DFT results

With transition-state theory on rev-vdW-DF2//r2SCAN+rVV10, we obtain for the reaction O-[C5H13O2Si]* + Ru(EtCp)2 → O-Ru(EtCp)* + [C5H13O2Si]EtCp (Ru(EtCp)2 = bis(ethylcyclopentadienyl)ruthenium) at a full inhibitor layer of trimethoxy(propyl)silane (bound by Si(nPr)(OMe)3 + H* → SiC5H13O2* + CH4O; 2.0 per nm²) on native oxide of tungsten, modeled as amorphous WO₃ with 4.1 OH per nm² (1.46 nm² cell, gas at 10 Pa) (remark: not checked against measurements; a structure isn't fully relaxed; from a constrained structure, not a true saddle; one patch of a glass that a learned potential made; the final products' energy is unknown; with estimated vibrations) a log10 of the net rate per site in s⁻¹ at 150 °C, for this reaction in the absence of competing ones of -63.5, a log10 of the net rate per site in s⁻¹ at 250 °C, for this reaction in the absence of competing ones of -51.6 and a log10 of the net rate per site in s⁻¹ at 350 °C, for this reaction in the absence of competing ones of -43.5. Calculations on O-vacancy defect in a sandwich of Pt(111), amorphous HfO₂ and Pt(111) (3.5 Å from the electrode's outer plane at interface 1, in the amorphous HfO2, at a site bonded to 3 Hf, 9.9×10¹³ per cm²) with r2SCAN (remark: one site in one model; includes another atom's leaving its site) yield an electrons donated by the defect to the electrode (Bader) of 0.81 and a shortest distance across the vacancy, Hf-Hf of 3.18 Å. Calculations on an O atom (bonded to 2 In and 2 Ga at 1.88 to 2.44 Å) in a-InGaZnO (In:Ga:Zn = 4:2:3) (defect-free, quenched sample 5) with r2SCAN with semicore states (remark: such values missed their lab check; a learned potential made the glass) yield a ¹⁷O quadrupolar coupling constant C_Q of 4.66 MHz. With r2SCAN+rVV10//rev-vdW-DF2, we obtain for the reaction AlH(N(CH3)2)2* → Al(N(CH3)2)2* + H* on Al-terminated Al3Ti(110) (remark: this method puts whole depositions too far uphill) a reaction energy at infinite separation of the adsorbed species of 0.14 eV. With r2SCAN+rVV10, we obtain for NaCl-type MgO with 4 Be substituted for Mg per 16 formula units (one quasi-random cell, (001) film clamped to the lattice of NbN, space group P1, pseudocubic axes a ≤ b) (remark: not checked against measurements; the rock-salt cell is far from its ideal form; includes local shifts around the defects) a polar displacement parallel to a averaged over magnesium sites of 0.108 Å, an average polar shift of Mg in the b direction of 0.066 Å, a mean Mg polar displacement ⟨u_c⟩ of 0.008 Å and a P_ion (formal charges) of 27.6 μC/cm². Calculations on atomic hydrogen on the bare Ni(100) surface (coverage 1.04 per nm²) with r2SCAN+rVV10 yield a closest bonding distance of adsorbate H to surface Ni of 1.83 Å. With HSE06 on r2SCAN geometries, we obtain for a Ga atom (bonded to 4 O; 3.47 Å from the defect) at an O vacancy holding one H (charge -1; as H on metal; the missing O was bonded to 1 In and 3 Zn; nearest metals In at 1.6 Å, In at 1.8 Å, Zn at 2.0 Å, Zn at 3.6 Å and In at 3.9 Å) in a-InGaZnO₄ (cooling rate 270 K/ps) (remark: such values missed their lab check; a learned potential made the glass; metals trap two of the electrons, and in HSE06 such forms are almost never as stable as charge +1; includes a lasting rearrangement of the glass) a C_Q(⁷¹Ga) of -11.3 MHz. With ωB97M-V//ωB97X-D3(BJ), we obtain for gaseous BMe2(NMe2) (name: (dimethylamino)dimethylborane) an E(cation, optimized) − E(cation, neutral geometry) of -0.51 eV. Calculations on an antiparallel bilayer of PtSe2 on HfS2 in AbC AcB stacking (sites lettered from the bottom, anions in capitals, strained to a common lattice) with LDA (remark: not checked against measurements) yield an E_v vs. top-surface vacuum level of -5.772 eV and an E_CBM w.r.t. the vacuum above the top surface of -5.392 eV. Calculations on the gas-phase reaction SiBr3N(CH3)2 → SiBr2N(CH3)2 + Br with CCSD(T)//PBE0-D3(BJ) (remark: not checked against measurements) yield a 298 K enthalpy of reaction of 377.8 kJ mol⁻¹. With harmonic transition-state theory on r2SCAN+rVV10//rev-vdW-DF2, we obtain for the reaction BHI2* → BHI* + I* on Mo(321) (remark: the same calculation in rev-vdW-DF2 missed its lab check on barriers; no saddle, as the path falls straight to the products; further bonds break past the saddle) a log10 of the forward rate constant in s⁻¹ at 200 °C of 12.8, a log10 of the forward rate constant in s⁻¹ at 300 °C of 12.7, a log10 of the forward rate constant in s⁻¹ at 400 °C of 12.7, a base-10 logarithm of the per-site reverse rate constant in s⁻¹ at 300 °C and unit coverages of -17.7 and a base-10 logarithm of the reactive sticking coefficient at 300 °C of 0.0. Calculations on SiClN(C(CH3)(NCH3))(CH3) adsorbed on Si-terminated CoSi2(111) with optB88-vdW//rev-vdW-DF2 (remark: the same calculation in rev-vdW-DF2 missed its lab check) yield a formation energy referenced to gas-phase CH₄, NH₃, SiH₄, HCl and H₂ of 1.26 eV.